Computed values

* Bi2OSe2, neutral Bi vacancy (4-fold site) in a sheet, 20-atom cell: GGA-PBE thickness between the outermost atoms 13.77 Å, average outward relaxation of the first-neighbor shell around the defect 0.228 Å, largest displacement magnitude among host-lattice atoms 2.214 Å
* WHfSTe3, neutral W vacancy in a sheet, 36-atom cell: GGA-PBEsol thickness between the outermost atoms 4.029 Å, average outward relaxation of the first-neighbor shell around the defect -0.013 Å, largest displacement magnitude among host-lattice atoms 0.374 Å